DFT results

formula; case; theory; remark; enthalpy change of the reaction at 298 K [eV]
the reaction Mo(PhEt)2(g) → Mo(s) + 2 cyclo[C(CHCH2)CHCHCHCHCH](g) + 2 H2(g); PhEt: ethylbenzene; ωB97M-V with measured sublimation enthalpies; this method missed its lab check; 0.65
the reaction Ru(CH2CHCHCH2)(CO)3(g) + 4/3 HCHO(g) → Ru(s) + 2 C2H2(g) + 13/3 CO(g) + 7/3 H2(g); -; ωB97M-V with measured sublimation enthalpies; this method missed its lab check; 5.09
reaction RhCp(CO)2(g) + 1/2 H2(g) → Rh(s) + CpH(g) + 2 CO(g); -; CCSD(T) with measured sublimation enthalpies; -; 0.73
the reaction Ni(dmap)2(g) + Si2H6(g) → NiSi2(s) + 2 CH3N(CH3)CH2C(CH3)O(g) + 4 H2(g); dmap: 1-dimethylamino-2-propoxide; ωB97M(2) with measured sublimation enthalpies and rev-vdW-DF2's formation energy of the solid; the same calculation in ωB97M-V missed its lab check; 0.02
reaction 1/2 [IrCl3]2(g) + 3/2 SiH4(g) → Ir(s) + 3/2 SiCl2(g) + 3 H2(g); -; ωB97M-V with measured sublimation enthalpies; this method missed its lab check; -2.71
reaction 3 Rh(acac)(CO)2(g) + 4 SiH3CH3(g) → Rh3Si4(s) + 3 CH3CCH(g) + 3 CH2CO(g) + 9 CO(g) + 12 H2(g) + CH3(g); acac: acetylacetonate; ωB97M-V with measured sublimation enthalpies and rev-vdW-DF2's formation energy of the solid; this method missed its lab check; 11.66
reaction TiF4(g) + 5/2 [AlI3]2(g) + 13/2 H2(g) → Al3Ti(s) + 2 AlF2I(g) + 13 HI(g); -; CCSD(T) with measured sublimation enthalpies and rev-vdW-DF2's formation energy of the solid; -; 13.22
reaction WOCl4(g) + 4 SiH3CH3(g) → WSi2(s) + 2 SiCl2(g) + CO(g) + 15/2 H2(g) + 3 CH3(g); -; ωB97M-V with measured sublimation enthalpies and rev-vdW-DF2's formation energy of the solid; this method missed its lab check; 7.03
the reaction Mo((CH3)3CN)2(N(CH3)2)2(g) + 2 SiHCl3(g) + 3 H2(g) → MoSi2(s) + 2 CH3C(CH2)CH3(g) + 2 CH3NCH2(g) + 6 HCl(g) + 2 NH3(g); -; ωB97M-V with measured sublimation enthalpies and rev-vdW-DF2's formation energy of the solid; this method missed its lab check; 3.66
the reaction 3 Mo(CO)6(g) + SiCl4(g) + 2 H2(g) → Mo3Si(s) + 18 CO(g) + 4 HCl(g); -; ωB97M-V with measured sublimation enthalpies and rev-vdW-DF2's formation energy of the solid; this method missed its lab check; 8.27
reaction NbCl5(g) + 2 SiCl4(g) + 13/2 H2(g) → NbSi2(s) + 13 HCl(g); -; CCSD(T) with measured sublimation enthalpies and rev-vdW-DF2's formation energy of the solid; -; 6.51